crystal & symmetry & system & functional & remark & result \\
\hline
Ti8N4O & P-4m2 & neutral titanium vacancy (V_Ti) (next to 1 N and 2 O), 26-atom cell, from the pure elements & DFT-HSE06 & doubtful: it includes the strain energy of another functional's geometry & formation energy 2.44 eV \\
YZn2Ge2 & Cmcm & - & rev-vdW-DF2 & - & average DOS within approximately ±0.2 eV of the Fermi level 0.309 states/eV per atom \\
TaTiC2 & P4/mmm & neutral titanium vacancy (V_Ti), 32-atom cell, from the pure elements & DFT-r2SCAN & - & formation energy 6.34 eV \\
Sn3AlAu2Ag10 & Pmm2 & far pair & DFT-PBEsol & doubtful & average DOS within approximately ±0.4 eV of the Fermi level 0.274 states/eV per atom \\
Rh4La2Ge3Si & P-4m2 & neutral germanium-on-silicon antisite defect (Ge_Si), 40-atom cell & DFT-PBEsol & - & average DOS within approximately ±0.4 eV of the Fermi level 0.607 states/eV per atom \\
IrAg2F6 & P-31m & lead substitutional on silver (Pb_Ag), 1 in 6 & HISS & - & cell spin magnetic moment 2 Bohr magnetons; largest local magnetic moment (spin contribution) 0.434 Bohr magnetons \\
Mo2Hf2C3 & C2/m & - & DFT-PBEsol & - & softest optical mode frequency at q = 0 (negative if unstable) 141.3 cm-1 \\
GaZn2AuSr & I4mm & neutral zinc vacancy (V_Zn), 25-atom cell & DFT-PBEsol & - & average DOS within approximately ±0.4 eV of the Fermi level 0.476 states/eV per atom \\
CaGe3 & - & (101) film, about 13 Å thick, with Ga for the outermost Ge & DFT-PBEsol & - & work function φ 4.07 eV \\
InPt2Ca2 & C2/c & (010) face, 5.6 Å film & DFT-r2SCAN & - & average distance from each atom to its closest neighbor 2.698 Å; film thickness measured between the outermost atomic centers 4.449 Å; closest atom–atom distance 2.589 Å \\
ZnWO4 (zinc tungstate) & P2/c & silver substitutional on zinc (Ag_Zn), 1 in 4 & DFT-PBEsol & doubtful: the moment doesn't fit the electron count, so bands are partly filled on this k-mesh & cell spin magnetic moment 0.718 Bohr magnetons; largest local magnetic moment (spin contribution) 0.315 Bohr magnetons \\
Al2InN3 & Cc & - & DFT-HSE06 & - & formation energy -0.93 eV/atom \\